[DFT-PBEsol] Pt2Rh [I4/mmm]: mean density of states in a window of roughly ±0.2 eV centred on EF = 1.880 states/eV per atom, Fermi-surface average of vF = 3.707 10⁵ m/s, Drude ħω_p (rms average over x, y and z) = 8.281 eV, intraband plasma energy for polarisation parallel to the basal plane = 8.340 eV, bare c-axis plasma frequency ωp,c = 8.161 eV, ρ × λ (directional average) = 3.401 10⁻¹⁶ Ω m²
[DFT-HSE06] orthorhombic Al3GaInN5 [Imm2]: theoretical min. direct gap = 3.909 eV
[r²SCAN+rVV10] rhombohedral FeAuF6 [R-3], +0.8% biaxial strain in the (10-10) plane: maximum local spin moment = 4.004 Bohr magnetons, strain energy = 0.359 meV per atom, ⟨σ∥⟩ (tension positive) = 0.539 GPa
[DFT-PBEsol] monoclinic silver(II) fluoride [P21/c]: lowest Γ-point phonon frequency excluding acoustic modes (imaginary reported as negative) = 54.80 1/cm
[MACE-MPA-0 (machine-learned potential)] trigonal V3ZrS5Te3 [P3m1] (remark: doubtful: it includes the strain energy of another functional's geometry): E_form = -0.76 eV/atom
[DFT-PBEsol] trigonal MgCdMn4Te6 [P3m1] (remark: not the ground state; without LO-TO splitting): highest phonon wavenumber at q = 0 (without LO–TO splitting) = 264 1/cm
[DFT-PBEsol] Sn2Ge3S2Se3 [R3m], at 0.5 GPa: lowest Γ-point phonon frequency excluding acoustic modes (imaginary reported as negative) = 14.75 1/cm
[DFT-PBEsol] clinocervantite (antimony tetroxide): Γ-point frequency of the computational cell's topmost phonon branch = 756.7 1/cm
[DFT (LDA)] trigonal Zr2CN4 [P-3m1]: V/N = 12.0 Å³/atom
[DFT-r2SCAN] tetragonal LaPtGe2As [I4mm]: V/N = 20.5 Å³/atom
[DFT (LDA)] Au2Pd2SnSb [I4mm]: theoretical band gap = 0.00 eV
[DFT-HSE06] trigonal calcium nitride [P-3m1], +1.2% biaxial strain in the (10-10) plane: V/N = 17.4 Å³/atom
[DFT-r2SCAN] Y3Sc2InN6 [C2/m], +2.4% uniaxial strain along [010]: maximum first-shell bond length around scandium = 2.438 Å, strain averaged over the two transverse directions = -0.522 %
[SOGGA11] tetragonal Li2CdSnTe4 [I-4]: V/N = 34.1 Å³/atom
[PET-OMat-S (machine-learned potential)] trigonal Ba2Zn3 [P-3m1]: stiffness matrix element C11 = 45.64 GPa, stiffness matrix element C12 = 19.98 GPa, stiffness matrix element C13 = -0.81 GPa, stiffness matrix element C33 = -1.54 GPa, stiffness matrix element C44 = -0.04 GPa
[DFT-HSE06] trigonal WMoSi2C4 [P3m1], +2% uniaxial strain along [0001], other dimensions held: theoretical band gap = 0.00 eV